GW (G₀W₀@r2SCAN) predicts that PbSnSTe in P21/m, No. 11 has a calculated band gap of 0.7 eV. r2SCAN+SOC gives a neutral C interstitial (C_i) in ZrPd14Au in P4/mmm, No. 123 (32-atom cell, chemical potentials of the pure elements) a defect formation energy of 0.7 eV. GGA-PBEsol predicts that Sc2ZrO(100) in Cmmm, No. 65 (slab thickness = 7.2 Å) has a work function of 3.6 eV. GGA-PBEsol gives ZrNb2CrC4(11-20) in R3m, No. 160 (slab thickness = 7.9 Å) a work function of 3.8 eV. optPBE-vdW gives RhPt8Pd2 in C2/m, No. 12 (remark: doubtful: it includes the strain energy of another functional's geometry) an energy of formation of 0.0 eV per atom. r2SCAN meta-GGA predicts that Ir3Co4Pt in P4mm has a density of states within about 0.4 eV of the Fermi level of 1.083 states/eV per atom, a spin polarisation near the Fermi level of -26.04 % and a largest spin moment on one atom of 2.094 μB. r2SCAN+SOC gives the (101) surface of RhCu5 in P4/mmm (10.0 Å film) a density of states within about 0.2 eV of the Fermi level of 0.586 states/eV per atom. PBEsol+DMFT gives a neutral F vacancy (4-fold site) in AgNi2GaF8 in Cmmm (24-atom cell) a largest lasting moment of a d shell in the paramagnet of 1.944 μB and a largest instantaneous moment of a d shell of 1.959 μB.